La₂SbSe, (11-20) film, approximately 9 Å thick, {110} in cubic notation | rMS-RPBEl | average DOS within approximately ±0.2 eV of the Fermi level: 0.475 states/eV per atom
hexagonal Ag₃CuIn₃(10-10) surface (P6₃/mmc), slab thickness = 14.4 Å | DFT-PBEsol | average DOS within approximately ±0.2 eV of the Fermi level: 0.363 states/eV per atom
perovskite RbCuF₃(100) surface (I4/mcm), slab thickness = 11.8 Å | r2SCAN+SOC | average DOS within approximately ±0.2 eV of the Fermi level: 0.252 states/eV per atom
O3-CoO₂, sheet, 1 layer thick | DFT (LDA) | average DOS within approximately ±0.2 eV of the Fermi level: 0.822 states/eV per atom | spin polarization around the Fermi energy: -54.61 % | largest local spin magnetic moment μ_spin: 0.731 μ_B
Pd3Ni (P63/mmc) | PBEsol+SOC | average DOS within approximately ±0.2 eV of the Fermi level: 2.006 states/eV per atom | largest local spin magnetic moment μ_spin: 0.889 μ_B | magnitude of the largest atomic orbital magnetic moment: 0.103 μ_B
Sc6Ir5Pt (Cmmm), (010) surface, 6.6 Å film | mBEEF | average DOS within approximately ±0.2 eV of the Fermi level: 0.540 states/eV per atom
hexagonal FePt₃ (P6₃/mmc) | DFT-PBEsol | average DOS within approximately ±0.2 eV of the Fermi level: 1.035 states/eV per atom | spin polarization around the Fermi energy: -21.05 % | largest local spin magnetic moment μ_spin: 3.200 μ_B [experimental value: FePt3 (phase not stated): ordered moment = 3.3 μB (for Fe)]
rhombohedral BaSrIrGa(11-20) surface (R3m), slab thickness = 8.7 Å | hybrid DFT (HSE06) | average DOS within approximately ±0.2 eV of the Fermi level: 0.539 states/eV per atom
tetragonal Au₅Ag₄Ge(101) surface (P4/mmm), slab thickness = 5.7 Å | DFT-PBEsol | average DOS within approximately ±0.2 eV of the Fermi level: 0.267 states/eV per atom
orthorhombic CaZn₂AlSi (Imm2) | DFT-PBEsol | average DOS within approximately ±0.2 eV of the Fermi level: 0.200 states/eV per atom | arithmetic mean of the Voigt and Reuss shear moduli: 55.33 GPa | VRH Young's modulus: 132.8 GPa | VRH Poisson's ratio: 0.201 | longitudinal sound velocity vl (polycrystalline): 5.933 km/s | speed of sound (shear waves, polycrystal): 3.631 km/s
trigonal Co₂GaGe₂(0001) surface (P-3m1), slab thickness = 4.7 Å | DFT-PBEsol | average DOS within approximately ±0.2 eV of the Fermi level: 0.766 states/eV per atom
tetragonal ScPtIn₂(100) surface (I4/mmm), slab thickness = 11.2 Å | hybrid DFT (HSE06) | average DOS within approximately ±0.2 eV of the Fermi level: 0.412 states/eV per atom
rhombohedral Sn₃BiTe₄(10-10) surface (R-3m), slab thickness = 6.6 Å | DFT (LDA) | average DOS within approximately ±0.2 eV of the Fermi level: 0.308 states/eV per atom
V4Mo5 (I4/mmm), (110) surface, 6.5 Å film | DFT (r2SCAN) | average DOS within approximately ±0.2 eV of the Fermi level: 1.096 states/eV per atom
rhombohedral Ti₂PdCu₂Zn₂(10-11) surface (R-3m), slab thickness = 10.8 Å | hybrid DFT (HSE06) | average DOS within approximately ±0.2 eV of the Fermi level: 0.411 states/eV per atom | spin polarization around the Fermi energy: 4.37 % | largest local spin magnetic moment μ_spin: 1.357 μ_B
Nb3B4 (Immm), (010) surface, 4.9 Å film | DFT (r2SCAN) | average DOS within approximately ±0.2 eV of the Fermi level: 0.652 states/eV per atom
VRu3Si2 (P4/mmm) | OFR2 | average DOS within approximately ±0.2 eV of the Fermi level: 0.475 states/eV per atom | spin polarization around the Fermi energy: 16.63 %
Nb₂Co₃Sn, (10-10) film, thickness ≈ 9 Å, indices referred to the ordered cell, Rh substituted for the outermost Co | DFT (r2SCAN) | average DOS within approximately ±0.2 eV of the Fermi level: 1.149 states/eV per atom
orthorhombic TiPtSi₂ (Pmn2₁) | hybrid DFT (HSE06) | average DOS within approximately ±0.2 eV of the Fermi level: 0.284 states/eV per atom
Ru4FeIr4 (I4/mmm), (101) surface, 13.6 Å film | DFT-PBEsol | average DOS within approximately ±0.2 eV of the Fermi level: 1.127 states/eV per atom | spin polarization around the Fermi energy: -2.24 % | largest local spin magnetic moment μ_spin: 2.459 μ_B
Fe4CoPdNi2 (I4mm), (100) surface, 3.6 Å film | DFT (r2SCAN) | average DOS within approximately ±0.2 eV of the Fermi level: 0.786 states/eV per atom | spin polarization around the Fermi energy: -65.81 % | largest local spin magnetic moment μ_spin: 3.314 μ_B
cubic PuGe₃(111) surface (Pm-3m), slab thickness = 9.7 Å | PBEsol+D3(BJ) (remark: not the ground state; doubtful) | average DOS within approximately ±0.2 eV of the Fermi level: 1.909 states/eV per atom
tetragonal TiRh₂Sn(100) surface (I4/mmm), slab thickness = 4.1 Å | DFT (r2SCAN) | average DOS within approximately ±0.2 eV of the Fermi level: 0.936 states/eV per atom
orthorhombic LaAuZn₂ (Cmcm) | BLYP | average DOS within approximately ±0.2 eV of the Fermi level: 0.643 states/eV per atom